Within RPBE//rev-vdW-DF2, the decomposition of N2O* to N2* + O* over Rh(111) in the presence of coadsorbed cyclopentadienyl (Cp) at 1.9 nm⁻² (1.57 nm² of surface per periodic cell) (remark: the reactant is unbound in this method, so this means little) is found to have a transition-state energy relative to the adsorbed reactant of 0.09 eV.
Within harmonic transition-state theory on RPBE//rev-vdW-DF2, the reaction AlH(CH3)2* → AlH(CH3)* + CH3* on Al/Ir-terminated IrAl(110) precovered with 7.8 CH3 per nm² (1.02 nm² cell) (remark: an adsorbed state may be short-lived; the saddle has no imaginary mode on a rigid slab; the surface itself rearranges; the layer rearranges into a higher form than its reference, and a lower one may exist; the reactant is unbound in this method, so this means little) is found to have a log10 k_fwd (s⁻¹) at 200 °C of -17.7, a log10 k_fwd (s⁻¹) at 300 °C of -12.8 and a log10 k_fwd (s⁻¹) at 400 °C of -9.4.
Within HSE06, the Sn–vacancy pair (Sn_C–V_C) in cubic diamond (carbon) (charge +1, spin 1/2, about C2h symmetry, nucleus: C with 4 C at 1.51 to 1.55 Å, 1.51 Å from the atom with the most spin, mean of 2 alike) is found to have a ¹³C Fermi contact term a of -8.93 MHz, a b(¹³C) (where A∥ = a + 2b) of 0.76 MHz, a spin density integrated over the atom's Voronoi cell of -0.001 electrons, a spin-up minus spin-down s occupation in the atom's PAW sphere of -0.001 electrons and a p-orbital spin population in the atom's PAW sphere of -0.004 electrons.
Within rev-vdW-DF2, a single Pt adatom on bare Ge(100), with buckled dimers (p(2×2)) (remark: the same calculation in r2SCAN+rVV10 missed its lab check on metal adatoms; the adatom is metastable, as it's lower once it enters or rearranges the surface) is found to have an atomic adsorption energy with respect to the isolated atom (negative means binding) of -5.072 eV.
Within HSE06, an Au-for-Zr substitution (Au_Zr) in monoclinic zirconia (charge state 0, total spin 1/2, approximate point group C1) (remark: this charge is never the stable one) is found to have a net spin magnetization summed over all Au sites of 0.01 electrons, a net spin magnetization summed over all O sites of 1.02 electrons and a net spin magnetization summed over all Zr sites of -0.03 electrons.
tetragonal P42/nmc HfO2 with Ho substituting 6.25% of the cation sites and charge-compensating vacancies on 1.56% of the O sites (zero stress, one Hf30Ho2O63 special quasirandom structure (SQS)) was studied in HSE06 (remark: not checked against measurements; the tetragonal cell is distorted, and is tetragonal only on average), where its shortest axis of the pseudocubic unit cell equals 5.081 Å, its middle pseudocubic lattice parameter equals 5.102 Å and its longest pseudocubic lattice parameter equals 5.181 Å.
The etch step (*Si)2(*SiF)SiF + F2(g) → (*Si)2SiF2 + *SiF2 (F2 breaking the Si-Si dimer bond; doped with As; As in place of a subsurface Si, two bonds from the site) on silicon (100) surface in the 2×1 reconstruction with one fluorine atom at each end of every dimer (computational cell spanning 1.18 nm² in the surface plane) was studied in HSE06-D3(BJ)//r2SCAN+rVV10 (remark: a state is metallic, and so sensitive to the k-mesh; its electronic state is in doubt; its k-points omit Γ, so the gap may be too wide), where its theoretical thin-slab energy gap before the reaction step, taking surface states into account equals 0.00 eV.
The reaction Cu* + Cl* + Hacac(g) → Cu(acac)* + HCl(g) at a top Cu atom (originally bonded to 3 Cl) on CuCl(110) (1.60 nm² cell) was studied in ωB97M-V//r2SCAN+rVV10 (remark: not checked against measurements; the whole slab distorted, so it may not be the real surface), where its ΔE_rxn for the ligand-uptake step equals 0.73 eV.
Al on Ga's site with added F near the interface of amorphous HfO2 on amorphous InGaZnO4 (1.0 Å into the amorphous InGaZnO4 from interface 1) was studied in r2SCAN (remark: one site in one model; a metastable level in HSE06; the glass itself may hold the carrier; the passivant doesn't stay bonded at the defect; includes a wider rearrangement of the stack; involves a charge at which the stack's own anions bond to each other; the same calculation in HSE06 missed its lab check), where its Fermi level above the amorphous InGaZnO4 VBM at which charge states +1 and 0 have equal formation energy equals 1.31 eV.
N on O's site next to Ti on Mg's site in MgO in Fm-3m (in its lowest form at each charge) was studied in HSE06 (remark: not checked against measurements), where its lowest of the three principal elastic dipole components, charge +1, Fermi level pinned to the VBM (positive = lattice dilation) equals 2.6 eV, its intermediate principal value of the elastic dipole tensor (positive = expansive) for charge state +1, Fermi level at the VBM equals 2.7 eV and its largest principal value of the elastic dipole tensor in charge state +1 with the Fermi level at the VBM (positive for lattice expansion) equals 2.7 eV.
Within r2SCAN, a Ga atom (bonded to 4 O; 3.91 Å from the defect) at an O vacancy with one H 2.2 Å away (charge -1; as H on metal; the missing O was bonded to 1 Ga and 2 Zn; the metals nearest to the vacant site are Zn at 1.6 Å, Ga at 1.7 Å, Zn at 1.7 Å, Zn at 2.7 Å and Zn at 3.3 Å) in InGaZnO4 in the amorphous phase (remark: such values missed their lab check; a learned potential made the glass; it may ionize in a larger cell; metals trap two of the electrons, and in HSE06 such forms are almost never as stable as charge +1) is found to have a NQCC C_Q for Ga-71 of -21.3 MHz and an EFG tensor asymmetry of 0.14.
Within rev-vdW-DF2, the band of the Al-O stretch of OH bonded to two Al (4 modes per cell) at the reacting site after the step O-H* + MoOCl4 → O-MoOCl3* + HCl on hydroxyl-covered (0001) face of alpha-Al2O3 with 15.3 bridged OH groups/nm² (cell covering 1.4 square nanometres) (remark: such values missed their lab check in r2SCAN+rVV10; the product may have lower forms; less sure, as it couples to atoms that were held) is found to have a harmonic vibrational frequency (intensity-weighted average) of 674 1/cm.